Task: estimate the HSE06+D3 result for In3Se2S (space group P3m1) (at 6 GPa).
Answer: unit cell dimension a 3.838 Å, c-axis length 23.39 Å, mass density 5.949 g cm⁻³, mean NN distance 2.546 Å, shortest In–neighbor distance in the first coordination shell 2.485 Å and longest In–X distance (X = first-shell neighbor) 2.714 Å

Task: estimate the mBEEF result for VRe8 (space group I4/mmm).
Answer: D(E) averaged from about 0.2 eV below to about 0.2 eV above EF 0.935 states/eV per atom

Q: What does PBEsol+DMFT give for D022 Mn3Ga (remark: not the ground state)?
A: The maximum PM-phase persistent d-shell moment is 1.982 Bohr magnetons and the largest unscreened (instantaneous) d-shell local moment is 2.658 Bohr magnetons.

Task: estimate the HSE06+D3(BJ) result for NbVSe4 (space group Pm).
Answer: volume per atom 19.9 A^3/atom

Q: What does r2SCAN meta-GGA give for alpha-MoB2 (space group P6/mmm) (-3% biaxial strain in the (11-20) plane)?
A: The D(E) averaged from about 0.2 eV below to about 0.2 eV above EF is 0.443 states/eV per atom, the avg. Fermi velocity vF is 7.086 10⁵ m/s, the strain-induced change in total energy is 33.30 meV per atom and the mean in-plane stress (negative in compression) is -21.02 GPa.

Task: estimate the SevenNet-0 (machine-learned potential) result for W2CoCuAl4 (space group R-3m) (remark: without LO-TO splitting).
Answer: highest-frequency Γ mode without LO–TO splitting 304 cm^-1

Q: What does r2SCAN meta-GGA give for ordered Cu2Zn0.5Cd0.5AlTe4 (space group Amm2)?
A: The D(E) averaged from about 0.4 eV below to about 0.4 eV above EF is 0.467 states/eV per atom.

Task: estimate the vdW-DF result for TiSnS2Se2 (space group C2/m) (under biaxial strain of -0.8% in the (100) plane).
Answer: D(E) averaged from about 0.2 eV below to about 0.2 eV above EF 0.208 states/eV per atom

Task: estimate the PBEsol+DMFT result for V2B (space group I4/mcm).
Answer: computed band-gap energy 0.00 eV

Task: estimate the EAM (force field) result for Ag5Au2 (space group I4/mmm).
Answer: GH 30.30 GPa, E_Hill 83.33 GPa, C11 165.2 GPa, C12 71.26 GPa, C13 100.1 GPa and C33 129.7 GPa

Task: estimate the r2SCAN meta-GGA result for YZnSn (space group P63/mmc) (+1% biaxial strain in the (0001) plane, other dimensions held).
Answer: mean NN distance 2.855 Å

Task: estimate the r²SCAN+D3(BJ) result for C18H10I2O2S2 (space group P21/c).
Answer: computed minimum direct band gap 1.331 eV